| compound | space group | system | method | remark | result |
|---|---|---|---|---|---|
| an O dangling bond (backed by one Si) near the interface of amorphous SiO2 on monolayer MoS2 | - | 0.7 Å into the amorphous SiO2 from interface 2 | HSE06+D3(BJ) | one site in one model; a metastable level; includes a wider rearrangement of the stack; the defect moves or rebonds away from this site; this method missed its lab check | (+1/0) charge transition level above the VBM of monolayer MoS₂ 1.21 eV; (0/-1) charge transition level above the VBM of monolayer MoS₂ 0.60 eV |
| amorphous In-Ga-Zn-O (In:Ga:Zn = 2:1:3) | - | O atom (neighbours Zn at 1.95 Å (which has 4 O), Zn at 2.02 Å (4 O), In at 2.14 Å (5 O), In at 2.35 Å (5 O)), defect-free quenched configuration #2, spectral broadening 1 eV, measured ZnO peak used as the energy calibration standard | LAK with a full core hole on r²SCAN geometries | such values missed their lab check; a learned potential made the glass | O K-edge onset energy (σ = 0.25 Mb) 531.95 eV; centroid energy of the O K-edge absorption spectrum between 528 and 548 eV 538.14 eV; O K-edge XAS peak position (1st of 2 peaks) 533.7 eV; position of the 2nd of 2 oxygen K-edge absorption peaks 540.7 eV |
| H₂(ads) → 2 H(ads) on Ir(211) covered with 1.8 CH₂CHCH₂ nm⁻² | - | cell cross-section 1.09 nm^2 | r²SCAN+rVV10//rev-vdW-DF2 | the same calculation in rev-vdW-DF2 missed its lab check on clean surfaces' barriers; the saddle is mainly another motion than the bond's breaking | reverse barrier height, Eb,rev, from products at infinite separation on the surface 1.80 eV; transition-state energy referenced to the vapour-phase reactant 0.05 eV |
| ferroelectric o-phase (Pca21) HfO₂ (001) layer between two grounded W-terminated WN (0001) contacts | - | 8 cation layers thick, NiAs-type WN strained to match the film, abrupt interfaces, single domain, polarization referenced to cubic fluorite | PBEsol with a finer k-mesh on r²SCAN+rVV10 geometries | the same calculation in r2SCAN+rVV10 missed its lab check; the electrode is strained by up to 6.7%; includes any change in the interface's bonding | change in electron Schottky barrier height on polarization reversal (P away from minus toward the electrode) -0.50 eV |
| 4H-SiC | P63mc | As on Si's site next to F on C's site, 4H polytype, charge 0, on the Si site with 4 C at 1.89 to 1.90 Å and the C site with 4 Si at 1.89 Å | r2SCAN | - | average Bader charge of 2 C atoms 3.7 Å from the defect center -2.74 e; net Bader charge of one silicon atom located 4.1 Å from the centre of the defect 2.74 e |
| Ge₄SeS₃ | P1̄ | Pd-for-Ge substitution, chemically ordered alloy, 2i lattice site, coordination shell of 2 S and 1 Se with mean radius 2.48 Å | r²SCAN+rVV10 with HSE06 band edges | less sure for a partly filled d or f shell; a charge may not be stable | (0/-) level relative to the valence band maximum 0.59 eV; (0/-) level's depth below the conduction band minimum 1.02 eV; (-/2-) level relative to the valence band maximum 0.82 eV; (-/2-) level's depth below the conduction band minimum 0.80 eV |
| wurtzite AlN | P63mc | Cr on Al's site, charge -1, spin 2, about C3v symmetry, nucleus: Cr with 4 N at 2.03 to 2.07 Å, part of the defect and with the most spin | DD-PBE0 on HSE06 geometries | not checked against measurements | CQ(⁵³Cr) -49.4 MHz |
| amorphous GaZnO_x (Ga/Zn = 1/1) | - | Zn atom (bonded to 4 O; 2.76 Å from the defect) at an O vacancy holding one H (charge -1; as H on metal; the missing O was bonded to 2 Ga and 2 Zn; nearest metals Ga at 1.7 Å, Zn at 2.1 Å, Ga at 2.3 Å, Zn at 2.4 Å and Zn at 2.8 Å) | r2SCAN | not checked against measurements; a learned potential made the glass; it may ionize in a larger cell; metals trap two of the electrons; without the cell's charged background, about 0.2 eV higher per unit of positive charge; with the core hole its sign may differ | Zn 1s binding energy shift without final-state effects, relative to the Zn average in the defect-free film 0.02 eV; initial-state chemical shift of the Zn 1s XPS binding energy from the same atom's defect-free value 0.05 eV |
| the reaction Hf(NH3)I4* → Hf(NH2)(HI)I3* on Hf/N-terminated HfN(100) | - | - | harmonic transition-state theory on optB88-vdW//rev-vdW-DF2 | the same calculation in rev-vdW-DF2 missed its lab check on barriers | log10(k1/s⁻¹), forward step, T = 200 °C -2.9; log10(k1/s⁻¹), forward step, T = 300 °C -0.3; log10(k1/s⁻¹), forward step, T = 400 °C 1.5; log10(k_−1/s⁻¹), reverse step, T = 300 °C 9.8 |
| borophosphosilicate glass (Si₂₈B₆P₄O₇₅, B:P:Si = 3:2:14) | - | reaction Si-O + CH3OH → Si-OCH3 + H-O of one molecule with one Si-O bond, one site selected for a low-lying product, d(Si–O) = 1.64 Å, ∠Si–O–P = 137°, attacked Si with 4 O neighbors, leaving O with 1 P and 1 Si | PBE0-D3(BJ) on r²SCAN+rVV10 geometries | the same calculation in r2SCAN+rVV10 missed its lab check on reaction energies; the glass is a bond-switching model | energy of the product minus that of the free molecule plus the empty glass -0.64 eV |
| aqueous conversion of [Sc(H3SiO4)(OH)(H2O)4]⁺ (octahedral, singlet, ligand bound by 1 O, protonated at O ×3) to [Sc(H3SiO4)(OH)(H2O)6]⁺ (dodecahedral, singlet, ligand bound by 1 O, protonated at O ×3) | - | balanced by liquid water; ligand, in any protonation state: silicate | LC-ωPBE-D3(BJ)/SMD//B3LYP-D4 with no outer waters | not checked against measurements; a structure keeps a stray imaginary mode | standard Gibbs energy difference (products − reactants) at 25 °C 54.0 kJ/mol |
| the reaction WCl3* → WCl2* + Cl* on W(110) | - | - | RPBE//rev-vdW-DF2 | the saddle is mainly another motion than the bond's breaking | activation energy (Ea) relative to the adsorbed reactant state 0.56 eV |
| amorphous In-Ga-Zn-O (In:Ga:Zn = 1:4:1) | - | In atom (with a share of the trapped electrons; neighbours O at 2.25, 2.30, 2.31, 2.40 and 2.64 Å; nearest metal Zn at 3.27 Å; 2.5 Å from the defect) at an O vacancy holding one H (charge -1; as H on metal; the missing O was bonded to 1 In, 1 Ga and 1 Zn; nearest metals Zn at 2.2 Å, Ga at 2.2 Å, In at 2.5 Å, Ga at 2.8 Å and Zn at 3.1 Å) | HSE06 ΔSCF on r²SCAN geometries | not checked against measurements; a learned potential made the glass; it may ionize in a larger cell; metals trap two of the electrons, and in HSE06 such forms are almost never as stable as charge +1; without the cell's charged background, about 0.2 eV higher per unit of positive charge | core-electron binding energy shift ΔCEBE of In 3d from the In mean in the defect-free film -1.63 eV |
| clean Cu(111) | - | N atom (bonded to C and W, and to Cu of the surface) of intact adsorbed W(NtBu)2(NMe2)2, areal coverage of 0.67 per square nanometer | r²SCAN on r²SCAN+rVV10 geometries | - | ground-state QTAIM charge of N -1.15 e; N Bader charge (core-hole state, incl. hole charge) -1.11 e; adsorbate Bader electron gain in the core-hole state (overstates charge transfer) 0.72 |
| Al₂O₃ layer on the (001) surface of silicon | - | O atom (bonded to 2 Si at 1.74 to 1.75 Å and 1 Al at 2.05 Å; 3.2 Å from the defect's centre; 0.1 Å into the amorphous Al2O3 from the interface) at an O vacancy (charge +2; 2.8 Å into the amorphous Al2O3 from the interface) in a stack | HSE06 | one small model of the interface; includes a wider rearrangement of the stack | ground-state IAO charge of O -0.84 e |
| monoclinic Hf₀.₂₅Zr₀.₇₅O₂, space group P21/c, doped with calcium (6.25% of cation sites) and containing 3.12% compensating oxygen vacancies | - | zero stress, one Zr₂₃Hf₇Ca₂O₆₂ special quasirandom structure (SQS) | r2SCAN | not checked against measurements | shortest cell edge in the pseudocubic setting 5.157 Å; intermediate axis length of the pseudocubic unit cell 5.233 Å; longest edge of the pseudocubic cell 5.330 Å |